cubic GaN, (110) slab, 7.9-Å-thick slab by PBEsol → average distance from each atom to its closest neighbor 1.900 Å, extent of the slab's atomic coordinates along the surface normal 6.427 Å, minimum nearest-neighbour distance 1.841 Å
CdSe5Zn4 (I-4m2, no. 119), (100) slab, 6.2-Å-thick slab by PBE → average distance from each atom to its closest neighbor 2.465 Å, extent of the slab's atomic coordinates along the surface normal 4.590 Å, minimum nearest-neighbour distance 2.426 Å
NbWS4 (Cm), sheet, 2 layers by PBE+D3(BJ) → average distance from each atom to its closest neighbor 2.419 Å, vertical distance between the top and bottom atoms 9.086 Å, mean interlayer distance 5.919 Å
HgTe2Zn (P3m1, no. 156), (11-20) slab, 8.9-Å-thick slab by PBEsol → average distance from each atom to its closest neighbor 2.640 Å, extent of the slab's atomic coordinates along the surface normal 7.406 Å, minimum nearest-neighbour distance 2.569 Å
CaO4W (I41/a, no. 88), (001) slab, 8.6-Å-thick slab by PBE → average distance from each atom to its closest neighbor 1.904 Å, extent of the slab's atomic coordinates along the surface normal 7.668 Å, minimum nearest-neighbour distance 1.782 Å
GePt2Si (Pmc21, no. 26), (010) slab, 6.0-Å-thick slab by PBEsol → average distance from each atom to its closest neighbor 2.370 Å, extent of the slab's atomic coordinates along the surface normal 4.453 Å, minimum nearest-neighbour distance 2.315 Å
TaW, film with its surfaces parallel to the (100) planes, around 11 angstroms thick, outermost tantalum swapped out for titanium by LDA → average distance from each atom to its closest neighbor 2.674 Å, vertical distance between the top and bottom atoms 9.391 Å, distance from a substituted site to the nearest host atom in the film 2.676 Å
Fe2MnNi3 (P2/m, no. 10), (001) slab, 12.2-Å-thick slab by PBEsol → average distance from each atom to its closest neighbor 2.436 Å, extent of the slab's atomic coordinates along the surface normal 10.28 Å, minimum nearest-neighbour distance 2.420 Å